Calculated properties

crystal  functional  remark  result
Pnma LaYO3(001) on F-43m GaSb(110)  r2SCAN+rVV10 with HSE06 band edges  -  valence-band edge of LaYO$_{3}$ above that of GaSb -3.01 eV; conduction-band edge of LaYO$_{3}$ above that of GaSb 2.73 eV
monoclinic BiO$_{2}$(100)/hexagonal WSe$_{2}$(0001) interface  r2SCAN+rVV10 with HSE06 band edges  -  valence-band edge of BiO$_{2}$ above that of WSe$_{2}$ -1.10 eV; conduction-band edge of BiO$_{2}$ above that of WSe$_{2}$ -0.21 eV
I-42d CuInS2(110) on F-43m AlP(110)  hybrid DFT (HSE06)  -  valence-band edge of CuInS$_{2}$ above that of AlP 0.34 eV
F-43m BeTe(110) on I-42d MgSiAs2(110)  r2SCAN+rVV10 with HSE06 band edges  this method missed its lab check  valence-band edge of BeTe above that of MgSiAs$_{2}$ 0.21 eV; conduction-band edge of BeTe above that of MgSiAs$_{2}$ 0.83 eV
tetragonal HfO$_{2}$(101)/trigonal CaMg$_{2}$N$_{2}$(0001) interface  r2SCAN+rVV10 with HSE06 band edges  -  valence-band edge of HfO$_{2}$ above that of CaMg$_{2}$N$_{2}$ -1.76 eV; conduction-band edge of HfO$_{2}$ above that of CaMg$_{2}$N$_{2}$ 1.24 eV
I41/a AgTcO4(001) on I-42m Cu2ZnGeS4(001)  r2SCAN+rVV10 with HSE06 band edges  -  valence-band edge of AgTcO$_{4}$ above that of Cu$_{2}$ZnGeS$_{4}$ -1.65 eV; conduction-band edge of AgTcO$_{4}$ above that of Cu$_{2}$ZnGeS$_{4}$ -0.79 eV
cubic CsHgF$_{3}$(110)/cubic ZnS(110) interface  r2SCAN+rVV10 with HSE06 band edges  -  valence-band edge of CsHgF$_{3}$ above that of ZnS -1.42 eV; conduction-band edge of CsHgF$_{3}$ above that of ZnS -2.49 eV
orthorhombic GeS(100)/trigonal Ge$_{2}$Sb$_{2}$Te$_{5}$(0001) interface  r2SCAN+rVV10 with HSE06 band edges  -  valence-band edge of GeS above that of Ge$_{2}$Sb$_{2}$Te$_{5}$ -0.39 eV; conduction-band edge of GeS above that of Ge$_{2}$Sb$_{2}$Te$_{5}$ 0.97 eV
cubic ZnTe(110)/cubic ZnS(110) interface  r2SCAN+rVV10 with HSE06 band edges  -  valence-band edge of ZnTe above that of ZnS 1.36 eV; conduction-band edge of ZnTe above that of ZnS -0.01 eV
tetragonal ZnSnP$_{2}$(101)/tetragonal ZnSnAs$_{2}$(101) interface, lattice match 3  r2SCAN+rVV10  not checked against measurements  valence-band edge of ZnSnP$_{2}$ above that of ZnSnAs$_{2}$ -0.40 eV; conduction-band edge of ZnSnP$_{2}$ above that of ZnSnAs$_{2}$ 0.62 eV
cubic NiO(100)/monoclinic Al$_{2}$O$_{3}$(100) interface  r2SCAN+rVV10 with HSE06 band edges  -  valence-band edge of NiO above that of Al$_{2}$O$_{3}$ 1.45 eV; conduction-band edge of NiO above that of Al$_{2}$O$_{3}$ -0.56 eV
rhombohedral KLaS$_{2}$(0001)/rhombohedral Ga$_{2}$O$_{3}$(0001) interface  r2SCAN+rVV10 with HSE06 band edges  -  valence-band edge of KLaS$_{2}$ above that of Ga$_{2}$O$_{3}$ 2.01 eV; conduction-band edge of KLaS$_{2}$ above that of Ga$_{2}$O$_{3}$ 0.82 eV